Simulation summary

When Ca4RuSi (space group P4/nmm, no. 129) is calculated with r2SCAN, the E_form is -0.34 eV atom⁻¹.
We ran r2SCAN on ScAl9N10 (space group P3m1, no. 156) and found that its ρ is 3.35 g/cm³, its E_compound − E_competing phases is 56 meV/atom and its atomization energy per atom is 5.84 eV atom⁻¹.
When MoRuGe (space group F-43m, no. 216) is calculated with r2SCAN, the net magnetization is 0.00 μ_B/atom.
We ran HSE06 on PrAc2RhO7 (space group Cmcm) (remark: 4f levels left out) and found that its calculated direct gap Eg^dir is 1.24 eV and its calculated Eg^SOC is 1.11 eV.
We ran HSE06 on Sc2WO6 (space group P321) and found that its calculated direct gap Eg^dir is 4.75 eV, its ρ is 5.85 g/cm³ and its E_compound − E_competing phases is 16 meV/atom.
We ran r2SCAN+U on the (010) surface plane of La4Cu2O9 (space group Pbcn, no. 60) and found that its specific surface energy is 0.97 J m⁻².
We ran r2SCAN on Pt3In2Se2 (space group R-3m) and found that its E_form is -0.42 eV atom⁻¹.
We ran r2SCAN+rVV10 on Ba3Bi4 (space group P213, no. 198) and found that its volume per atom is 41.6 Å^3/atom.